First-principles data

Pb2ZrRuO6 (R3m) / SevenNet-0 (machine-learned potential) / lowest optical phonon at the zone centre (negative if imaginary): -105.4 cm⁻¹
yttrium nitride (Fm-3m, No. 225), in the unit cell of ScN / PBEsol / shear modulus (Hill average): 192.7 GPa / Young's modulus (Hill average): 502.2 GPa / elastic constant C11: 927.1 GPa / elastic constant C12: 174.5 GPa / elastic constant C44: 118.8 GPa / Poisson's ratio (Hill average): 0.303
FeMgO2 (Pmmm, No. 47) / PBE / longest distance from O to its first shell of neighbours: 2.145 Å
LiTlOS (P4/nmm, No. 129), in the unit cell of LaLiOS / LDA / theoretical band gap: 0.00 eV
Ge4SSe3 (Pm, No. 6), at a pressure of 4 GPa / rev-vdW-DF2 / lattice constant a: 4.147 Å / lattice constant b: 3.799 Å / lattice constant c: 10.50 Å / density: 5.616 g/cm³ / mean distance to the nearest neighbour: 2.524 Å / shortest distance from Ge to its first shell of neighbours: 2.418 Å
AlGaIn2O6 (P-6m2, No. 187), (11-20) plane strained biaxially by -1% / MACE-MPA-0 (machine-learned potential) / volume: 11.5 Å³ per atom
Sn3SiGe2 (Imm2) / PBEsol / lattice constant a: 4.266 Å / lattice constant b: 4.292 Å / lattice constant c: 18.30 Å / density: 5.247 g/cm³ / mean distance to the nearest neighbour: 2.586 Å / shortest distance from Si to its first shell of neighbours: 2.494 Å
YLaMgO4 (I4mm, No. 107), at a pressure of 2 GPa / MS2 / volume: 12.5 Å³ per atom
NiCoFe2 (I-4m2, No. 119) / PET-OMat-S (machine-learned potential) / volume: 11.3 Å³ per atom
CdCl2-type nickel(II) chloride, at a pressure of 3 GPa / PBEsol / net moment: 0.67 μB per atom
Cs2PbSnBr6 (P4/mmm), -2.4% biaxial strain in the (110) plane / PBE / energy relative to the unstrained cell: 5.081 meV/atom / mean in-plane stress, positive in tension: -0.831 GPa
CsCl-type InPd / PET-MAD-S 1.6 (machine-learned potential) (remark: without LO-TO splitting) / top optical phonon: 133 cm⁻¹
AlIn2Sc3N6 (C2/m, No. 12), (001) plane strained biaxially by -0.8% / PBEsol / hole mass (harmonic mean over directions): 0.708 m_e / energy relative to the unstrained cell: 1.861 meV/atom / mean in-plane stress, positive in tension: -3.197 GPa
WP2 (I4/mmm) / MACE-MPA-0 (machine-learned potential) (remark: doubtful: it includes the strain energy of another functional's geometry) / energy of formation: -0.04 eV per atom
Sn2SSe3 (C2/m) / PBE+D3(BJ) / shortest distance from Se to its first shell of neighbours: 2.714 Å / longest distance from Se to its first shell of neighbours: 2.731 Å
NiCoGeSi (P21, No. 4), uniaxially strained by +1.2% along [010] / PBE / density of states within about 0.2 eV of the Fermi level: 0.480 states/eV per atom / energy relative to the unstrained cell: 0.811 meV/atom / uniaxial stress, positive in tension: 1.817 GPa